an isolated neutral F–As atom pair (lowest-energy state found, zero impact parameter, as a function of c.m. collision energy) was studied in scalar-relativistic Hartree-Fock (remark: not checked against measurements), where its distance of closest approach (at 1000 eV) equals 0.4198 Å and its distance of closest approach (at 3000 eV) equals 0.2738 Å. a 6-atom Ti cluster on Cu(111) (unreacted with the surface) was studied in RPBE (remark: the same calculation in r2SCAN+rVV10 missed its lab check; a larger cell may hold a lower, longer shape; the program warned about an electronic state; its magnetic state differs between methods), where its energy of the heaped or upright form less the flat-lying form equals -0.01 eV. the aqueous cleavage of the Si-O bond of Si(OSiH3)2F-OSiH3 (a cluster model of SiO2) by H2PO4⁻ (3 further explicit waters, etchant at 1 mol/L, associative path) was studied in LC-ωPBE-D3(BJ)/SMD//B3LYP-D4 (remark: this method missed its lab check), where its Gibbs energy of the reactant complex relative to the separated reactants (25 °C) equals 32.6 kJ/mol, its Gibbs energy of the intermediate relative to the separated reactants (adduct, 25 °C) equals 16.5 kJ/mol, its Gibbs energy of the second transition state relative to the separated reactants (Si-O breaks and H transfer, 25 °C) equals 35.5 kJ/mol and its Gibbs energy of the product complex relative to the separated reactants (25 °C) equals 16.8 kJ/mol. Within r²SCAN on HSE06 geometries, Si-site Al complexed with Si-site C in beta-Si3N4 [P63/m, No. 176] (charge 0, spin 1/2, about C1 symmetry, nucleus: N with 2 Si at 1.71 Å and 1 Al at 1.84 Å, 2.71 Å from the atom with the most spin) is found to have a quadrupole coupling eQVzz/h of ¹⁴N of 0.90 MHz and a net spin on the atom (in its Voronoi cell) of 0.138 electrons. Hf0.5Zr0.5O2:Sc,Ta (6.25 and 6.25 cat%, respectively) in the monoclinic P21/c phase (relaxed lattice parameters and positions (zero stress), one Hf14Zr14Sc2Ta2O64 SQS, no configurational averaging) was studied in DFT (r2SCAN), where its mean static permittivity (at fixed strain) equals 19.3, its lowest principal static permittivity (at fixed strain) equals 15.8, its middle principal static permittivity (at fixed strain) equals 20.2 and its highest principal static permittivity (at fixed strain) equals 21.9. An O atom (bonded to 1 In, 1 Ga and 1 Zn; 3.17 Å from the defect) at an O vacancy (charge 0; the missing O was bonded to 1 In, 1 Ga and 1 Zn; nearest metals Zn at 1.6 Å, Ga at 1.9 Å, In at 1.9 Å, Ga at 2.6 Å and Ga at 3.0 Å) in InGaZnO4 in the amorphous state was studied in LAK on r²SCAN geometries (remark: such values missed their lab check; a learned potential made the glass), where its quadrupole coupling C_Q of ¹⁷O equals 4.75 MHz. the polar Pca2₁ phase of Hf0.5Zr0.5O2 with 3.12 cat.% Ca and compensating vacancies on 1.56% of O sites (+2% biaxial strain relative to the polar phase's (111) plane, lowest-energy orientation for this phase, one Zr16Hf15CaO63 SQS cell) was studied in DFT-PBEsol (remark: not checked against measurements), where its shortest edge of the pseudocubic cell equals 5.083 Å, its middle edge of the pseudocubic cell equals 5.106 Å and its longest edge of the pseudocubic cell equals 5.287 Å. CH3N(CH3)CH2CH(O)N(CH3)CH3/Co(0001) was studied in RPBE//rev-vdW-DF2 (remark: the same calculation in rev-vdW-DF2 missed its lab check), where its formation energy (against CH4(g), NH3(g), H2O(g) and H2(g)) equals 8.16 eV. The reaction Ru(tmm)(CO)3 → C7H5O3Ru* + H* (by C-H scission, and then H2O leaves to the gas; Ru(tmm)(CO)3 = tricarbonyl(trimethylenemethane)ruthenium) at a full inhibitor layer of acetylacetone (enol) (bound by Hacac + OH* → C5H7O2* + H2O; 2.8 per nm²), less one molecule per cell, on native cobalt oxide, modelled as wurtzite CoO(0001) with 5.7 bridging OH/nm² (cell footprint 1.40 nm², gas pressure set to 10 Pa) was studied in transition-state theory on HSE06-D3(BJ)//r²SCAN+rVV10 (remark: not checked against measurements; other bonds change too; with estimated vibrations), where its Arrhenius activation energy of desorption of the gaseous product (250 °C) equals 0.79 eV and its log10 of the rate constant of desorption of the gaseous product in s⁻¹ (250 °C) equals 9.2. Within transition-state theory on ωB97M-V//r²SCAN+rVV10, the reaction [C2H2N3]* + HfCp(NMe2)3 → NMe2* + [C2H2N3]Hf(C5H5)(NMe2)2 (HfCp(NMe2)3 = (cyclopentadienyl)tris(dimethylamido)hafnium) at a full inhibitor layer of 1,2,4-triazole (bound by triazole + OH* → C2H2N3* + H2O; 3.4 per nm²) on amorphous SiO2 with 4.1 OH/nm² (cell footprint 1.45 nm², gas pressure set to 10 Pa) (remark: not checked against measurements; a higher saddle may lie on the way; an unconfirmed saddle; one patch of a glass that a learned potential made; the slab has a lower form; with estimated vibrations) is found to have a Arrhenius activation energy of the reaction from the adsorbed state (250 °C) of 0.30 eV, a log10 of the rate constant of the reaction from the adsorbed state in s⁻¹ (250 °C) of 8.3 and a log10 of the reaction probability per collision (250 °C) of -1.9. Within r²SCAN+rVV10 with HSE06 band edges, Sn-site Er in α-SnO [P4/nmm, No. 129] (Δμi = 0 for all elements, relative to the elemental phases) (remark: an unsure finite-size correction; the guest's 4f shell is frozen; not checked against measurements) is found to have a formation energy with Fermi level in mid gap of -3.77 eV and a most stable charge with Fermi level in mid gap of 1 e. Within DFT (r2SCAN), an Au interstitial defect in 4H-SiC (overall spin moment 0 μB when the defect charge is +1, 1 μB when it is 0, metastable arrangement when it is +1) (remark: one charge is never the lowest (negative U); this method missed its lab check) is found to have a transition level above valence band (+1/0) of 1.51 eV and a transition level below conduction band (+1/0) of 1.10 eV. A W interstitial defect in B20 RuSi was studied in DFT (r2SCAN) (remark: may be far off, from a poor partition), where its Bader charge of the W atom (defect charge +4) equals 0.42 e and its Bader charge of the W atom (defect charge +2) equals 0.55 e. Rh on Ti's site in anatase TiO2 [I41/amd] (with the pure elements as reservoirs) was studied in hybrid DFT (HSE06) (remark: a hybrid suits this metal reservoir poorly; not checked against measurements), where its formation energy with Fermi level at valence band top (charge -1) equals 10.41 eV. Within DD-RSH-CAM, Zr-site Nb in ZrO2 [Pca21, No. 29] (remark: less sure for a partly filled d or f shell; this method missed its lab check) is found to have a transition level above valence band (+1/0) of 4.40 eV, a transition level below conduction band (+1/0) of 2.07 eV, a transition level above valence band (0/-1) of 4.89 eV and a transition level below conduction band (0/-1) of 1.57 eV. Si–O bond cleavage in Si(NHSiH3)(OSiH3)(OH)-OSiH3 (silicon oxynitride cluster model) by H2O in aqueous solution (associative mechanism, in pure water, 3 extra water molecules treated explicitly) was studied in r²SCAN-D4/SMD//B3LYP-D4 (remark: this method missed its lab check), where its Gibbs energy barrier at 25 °C (largest rise from the reactants or any minimum reached first) equals 69.0 kJ/mol and its log10 of the Eyring rate per bond in s⁻¹ (25 °C, in pure water) equals 0.7. The reaction Hf(MeCp)2Me(OMe) → Hf(MeCp)2(OMe)* + Me* (Hf(MeCp)2Me(OMe) = methoxo(methyl)bis(methylcyclopentadienyl)hafnium) on bare amorphous Al2O3 (1.11 nm² cell, gas at 10 Pa) was studied in transition-state theory on HSE06-D3(BJ)//r²SCAN+rVV10 (remark: r2SCAN+rVV10 missed its lab check on sticking probabilities; no saddle was found; one patch of a glass that a learned potential made; the adsorbed molecule has a nearly broken bond; the product can fall back, so it assumes a further step that takes 1 s), where its log10 of the net rate per site in s⁻¹, ignoring competing reactions (150 °C) equals 4.1, its log10 of the net rate per site in s⁻¹, ignoring competing reactions (250 °C) equals 4.1, its log10 of the net rate per site in s⁻¹, ignoring competing reactions (350 °C) equals 4.0 and its log10 of the net rate per site in s⁻¹, ignoring competing reactions (450 °C) equals 3.5. Within rev-vdW-DF2, Ti(CH3CH(CH3)O)4 on Al-terminated Al3Ti(110) (remark: this method missed its lab check) is found to have an adsorption energy (negative if bound) of -3.21 eV and a formation energy (against Ti(s), CH4(g), H2O(g) and H2(g)) of 1.03 eV. Within rev-vdW-DF2, *CHC + *O → *C2 + *OH on Mo(111) (remark: not checked against measurements) is found to have a reaction energy (each species adsorbed separately) of 0.32 eV. Within DFT-PBEsol, tetragonal (P42/nmc) ZrO2 with Ce on 25% of the cation sites (stress-free, one quasi-random Zr24Ce8O64 cell) (remark: the same calculation in r2SCAN+rVV10 missed its lab check; the polar phase is strongly distorted) is found to have an energy relative to the polar Pca21 phase of -19.5 meV per formula unit. Within DFT (r2SCAN), TaN [P-6m2] (WC-type structure, in biaxial tension in (10-10), equal strains in the plane, free along its normal) is found to have a volume change (at 0.8% biaxial strain) of 1.2 %, a volume change (at 2% biaxial strain) of 3.0 %, a volume change (at 4% biaxial strain) of 6.1 %, a volume change (at 6% biaxial strain) of 9.3 %, a volume change (at 8% biaxial strain) of 12.6 % and a volume change (at 10% biaxial strain) of 15.9 %. A Ga atom (bonded to 4 O; 2.94 Å from the defect) at interstitial H (charge +1; as a hydroxyl; nearest metals Ga at 2.4 Å, Ga at 2.5 Å, In at 2.5 Å, Ga at 2.8 Å and Ga at 2.9 Å) in amorphous ternary oxide containing indium and gallium in a mole ratio of 1 to 5 was studied in DFT (r2SCAN) (remark: not checked against measurements; a learned potential made the glass; without the cell's charged background, about 0.2 eV higher per unit of positive charge; with the core hole its sign may differ), where its initial-state Ga 1s binding-energy shift (relative to its element's mean in the defect-free film) equals 0.65 eV and its initial-state Ga 1s binding-energy shift (relative to the same atom without the defect) equals 0.07 eV. Within PBE0-D3(BJ), the gas-phase reaction Se(SMe)2 → Se(SMe) + SMe is found to have a Se-S distance to the leaving ligand in the reactant of 2.182 Å, a total Wiberg-Mayer bond order to the leaving ligand of 1.00, a relaxed force constant of the bond that breaks of 211 N/m, a Bader charge on the leaving ligand in the reactant of -0.10 e and an electronic dissociation energy to unrelaxed fragments of 224 kJ/mol. Within optB88-vdW//r²SCAN+rVV10, the reaction SiMe3(NMe2) → SiMe3* + NMe2* (SiMe3(NMe2) = (dimethylamino)trimethylsilane) on amorphous Ta2O5 with 4.7 OH per nm² (1.27 nm² cell) (remark: not checked against measurements; one patch of a glass that a learned potential made; the slab has a lower form) is found to have a reaction energy (from the separated reactants to the adsorbed products) of -1.48 eV. Within ωB97X-D3(BJ), the gas-phase reaction Si(CH3)3(OCH3) + cyclo[CH2SiH2CH2SiH2] → Si(CH3)3(CH2SiH2CH2SiH2OCH3) (second reactant: a molecular model of a carbosilane ring of two Si; surface modeled: a low-k organosilicate) is found to have a Hirshfeld charge on the Si at the reaction site in the product of 0.39 e. C2H4* on Ir(111) (cell cross-section 1.03 nm^2) was studied in optB88-vdW//rev-vdW-DF2, where its mean adsorption energy per adsorbate (negative if bound) (1.0 per nm²) equals -1.35 eV, its mean adsorption energy per adsorbate (negative if bound) (1.9 per nm²) equals -1.33 eV, its mean adsorption energy per adsorbate (negative if bound) (2.9 per nm²) equals -1.31 eV, its mean adsorption energy per adsorbate (negative if bound) (3.9 per nm²) equals -1.30 eV, its mean adsorption energy per adsorbate (negative if bound) (4.8 per nm²) equals -1.17 eV and its mean adsorption energy per adsorbate (negative if bound) (5.8 per nm²) equals -1.08 eV. Mg diffusion via vacancies in TaSi2 [P6222, No. 180] (occupying the Si lattice site, associated with a missing Si atom) was studied in optB86b-vdW on r²SCAN geometries (remark: the same calculation in r2SCAN missed its lab check), where its activation energy of diffusion at a fixed vacancy concentration equals 0.81 eV. An O atom (bonded to 1 In and 2 Ga; 2.46 Å from the defect) at an O vacancy (charge 0; the missing O was bonded to 2 In and 1 Ga; nearest metals In at 1.6 Å, Ga at 1.9 Å, In at 2.0 Å, Ga at 3.2 Å and Ga at 3.2 Å) in amorphous In-Ga-Zn oxide (In:Ga:Zn = 1:3:2) was studied in DFT (r2SCAN) (remark: such values missed their lab check; a learned potential made the glass), where its quadrupole coupling C_Q of ¹⁷O equals 5.47 MHz and its field-gradient asymmetry η equals 0.64. the gas-phase dissociative ionization e⁻ + Sn(dmamp) → Sn⁺ + dmamp + 2 e⁻ (dmamp: 1-dimethylamino-2-methyl-2-propoxo) was studied in ωB97M-V//ωB97X-D3(BJ) (remark: not checked against measurements), where its thermochemical threshold energy at 0 K equals 10.76 eV. Within r²SCAN + SOC, Li2Ga [Cmcm, No. 63] (r²SCAN geometry, c < a < b setting) is found to have a ballistic conductance per area (across the (001) plane) of 0.558 ×10¹⁵ S/m², a ballistic conductance per area (across the (100) plane) of 0.456 ×10¹⁵ S/m², a ballistic conductance per area (across the (010) plane) of 0.349 ×10¹⁵ S/m², a ballistic conductance per area (across the (110) plane) of 0.449 ×10¹⁵ S/m², a ballistic conductance per area (across the (101) plane) of 0.499 ×10¹⁵ S/m² and a ballistic conductance per area (across the (011) plane) of 0.563 ×10¹⁵ S/m². Within HSE06 on r²SCAN geometries, an O atom (bonded to 2 In and 2 Zn; 3.16 Å from the defect) at an O vacancy holding one H (charge +1; as H on metal; the missing O was bonded to 1 In and 3 Zn; nearest metals Zn at 1.8 Å, In at 2.1 Å, Zn at 2.4 Å, Zn at 2.4 Å and In at 3.6 Å) in a-In–Ga–Zn–O with cation ratio In:Ga:Zn = 5:1:6 (remark: such values missed their lab check; a learned potential made the glass) is found to have a quadrupole coupling C_Q of ¹⁷O of 2.25 MHz. Within r²SCAN on r²SCAN+rVV10 geometries, the reaction C=C + HF → C(F)-CH of one molecule with one C=C bond in hydrogenated amorphous carbon (a-C:H) with 36% H (modelled as C96H54) (at one 1.35 Å bond picked for a low transition state, with the attacked C bonded to 3 C, and the double bond's other C to 3 C at angles of 109° and 115° to the bond) (remark: the same calculation in r2SCAN+rVV10 missed its lab check on reaction energies; the glass is a bond-switching model) is found to have a reaction energy (from the free gas and the empty glass, negative if favourable) of 0.10 eV.